Computed values

Formula	Space group	Functional	DMC atomization energy per atom [eV per atom]
KHS3	P21	diffusion Monte Carlo on cohesion (with LDA's fixed nodes)	2.91
MgAl10O16	R3m	diffusion Monte Carlo on cohesion (with LDA's fixed nodes)	6.34
BaCa2P2	P-3m1	diffusion Monte Carlo on cohesion (with LDA's fixed nodes)	3.84
TeSe5	C2	diffusion Monte Carlo on cohesion (with LDA's fixed nodes)	2.436